Calculated properties

Task: estimate the r2SCAN result for c-HfO2.
Answer: mean electron mass 0.85 m_e

Q: What does PBEsol+D3 give for tetragonal Ga1 Na1 Se2 (No. 122)?
A: The mean electron mass is 0.20 m_e.

Task: estimate the r2SCAN result for tetragonal Cu4 O4 W1 (No. 139) (remark: doubtful).
Answer: mean electron mass 2.35 m_e

Q: What does r2SCAN+D3(BJ) give for trigonal C6 Ge5 Pb1 (No. 156) (on the lattice of PbSi5C6)?
A: The mean electron mass is 0.42 m_e.

Task: estimate the r2SCAN+rVV10 result for monoclinic P2 Pt1 Se6 Sn1 (No. 5) (+1% uniaxial strain along [001], other dimensions held).
Answer: mean electron mass 0.56 m_e

Q: What does PBEsol+D3(BJ) give for Al4S3Se3 (P2/m) (-1.5% uniaxial strain along [100])?
A: The mean electron mass is 0.30 m_e.

Task: estimate the PBEsol result for AgPO3 (R3m).
Answer: mean electron mass 0.42 m_e

Q: What does LDA give for monoclinic Ge1 N4 Si2 (No. 11) (+2% biaxial strain in the (001) plane, other dimensions held) (remark: doubtful)?
A: The mean electron mass is 0.44 m_e.

Task: estimate the vdW-DF-C09 result for tetragonal K1 Lu1 Te2 (No. 140).
Answer: mean electron mass 0.99 m_e

Task: estimate the GFN1-xTB (tight binding) result for W3MoS8 (P-6m2) (at 1.5 GPa).
Answer: mean electron mass 0.92 m_e

Task: estimate the rSCAN result for rhombohedral ordered LiTa0.5Nb0.5O3 (No. 148) (-2.4% uniaxial strain along [0001]).
Answer: mean electron mass 0.65 m_e

Task: estimate the PBE result for tetragonal ordered Hf0.5Ti0.5O2 (No. 113) (remark: doubtful).
Answer: mean electron mass 3.47 m_e

Q: What does LDA give for α-cristobalite-like CO2 (-3.6% biaxial strain in the (001) plane, other dimensions held)?
A: The mean electron mass is 0.83 m_e.

Task: estimate the r2SCAN result for monoclinic Hg1 S4 Se2 Zn5 (No. 8).
Answer: mean electron mass 0.15 m_e

Q: What does PBE give for chalcopyrite MgSiAs2 (No. 122)?
A: The mean electron mass is 0.36 m_e.

Q: What does r2SCAN give for rhombohedral O3 Sc1 Y1 (No. 161) (-1.5% uniaxial strain along [0001])?
A: The mean electron mass is 1.11 m_e.

Task: estimate the GFN1-xTB (tight binding) result for monoclinic Ge1 Hf1 N8 Si4 (No. 6) (remark: doubtful).
Answer: mean electron mass 6.88 m_e

Q: What does PBEsol+D3 give for cubic Ge1 I3 K1 (No. 221)?
A: The mean electron mass is 0.07 m_e.

Q: What does PBE give for trigonal Gd2 O2 Se1 (No. 164)?
A: The mean electron mass is 1.62 m_e.

Task: estimate the LDA result for cubic ordered Sn0.25Si0.75C (No. 215) (-0.8% uniaxial strain along [111]).
Answer: mean electron mass 0.58 m_e

Task: estimate the AM05 result for orthorhombic ordered AlP0.75As0.25 (No. 38).
Answer: mean electron mass 0.30 m_e

Task: estimate the PBEsol result for monoclinic In2 N4 Sc1 Y1 (No. 6).
Answer: mean electron mass 0.24 m_e

Task: estimate the mBJ result for tetragonal Hf1 O8 Si1 Zr2 (No. 82) (remark: doubtful).
Answer: mean electron mass 4.38 m_e

Q: What does LDA give for trigonal P2 Sr1 Zn2 (No. 164) (+3% shear strain between [11-20] and [0001]) (remark: doubtful)?
A: The mean electron mass is 0.31 m_e.